Calculated properties

Calculations on Ba2LaTaO6 (space group C2/m) with AM05 yield a ΔHf of -3.21 eV/atom.
Calculations on AgPd2Sr2 (space group Immm) with r2SCAN yield a ΔHf of -0.56 eV/atom.
With HSE06, we obtain for AgNb5 (space group Cmmm) a ΔHf of 0.13 eV/atom.
With PET-OMAD-S (machine-learned potential), we obtain for ordered Ga0.8Al0.2P (space group I-4) a ΔHf of -0.43 eV/atom.
Calculations on Ag3Cu (space group P-6m2) with rSCAN yield a ΔHf of 0.08 eV/atom.
Calculations on AlIn3NAs3 (space group Cm) with MS-PBEl yield a ΔHf of -0.15 eV/atom.
Calculations on Al2YGe2 (space group P-3m1) with r2SCAN yield a ΔHf of -0.49 eV/atom.
Calculations on La2PSe (space group P4/mmm) with LDA+SOC yield a ΔHf of -1.85 eV/atom.
With r²SCAN+D3(BJ), we obtain for SbAlSe3 (space group R3m) a ΔHf of -0.58 eV/atom.
With LDA, we obtain for AuNi2Pt3 (space group P4/mmm) (remark: doubtful: it includes the strain energy of another functional's geometry) a ΔHf of 0.00 eV/atom.
With TM, we obtain for AlGaNAs (space group Cc) a ΔHf of -0.50 eV/atom.
With r²SCAN+rVV10, we obtain for SrIrZnGa (space group R3m) (remark: doubtful: it includes the strain energy of another functional's geometry) a ΔHf of -0.43 eV/atom.
Calculations on HgCd4SeTe4 (space group R3m) with PBEsol yield a ΔHf of -0.36 eV/atom.
With r2SCAN, we obtain for InHg2CuTe4 (space group I-42m) a ΔHf of -0.28 eV/atom.
With vdW-DF3-opt2, we obtain for CuBa (space group P63/mmc) a ΔHf of -0.09 eV/atom.
Calculations on GaLuO3 (space group Imma) with r2SCAN yield a ΔHf of -2.93 eV/atom.
With r2SCAN, we obtain for Cu3Mg2P (space group R-3m) a ΔHf of -0.21 eV/atom.
With PET-MAD-S 1.6 (machine-learned potential), we obtain for ordered InP0.5Sb0.5 (space group R3m) a ΔHf of -0.25 eV/atom.
With LDA, we obtain for BaPbHf2O6 (space group Imm2) (remark: doubtful: it includes the strain energy of another functional's geometry) a ΔHf of -3.36 eV/atom.
Calculations on ZnIrLaY (space group F-43m) with PBEsol+SOC yield a ΔHf of -0.49 eV/atom.
Calculations on W2IrPt (space group I4/mmm) with PBEsol yield a ΔHf of -0.26 eV/atom.
With PET-MAD-S 1.6 (machine-learned potential), we obtain for Cu4Ru (space group I4/mmm) a ΔHf of 0.15 eV/atom.
With r2SCAN, we obtain for Ge3As4 (space group P-43m) a ΔHf of -0.01 eV/atom.
With PBEsol, we obtain for Zn3SeTe2 (space group P63mc) a ΔHf of -0.46 eV/atom.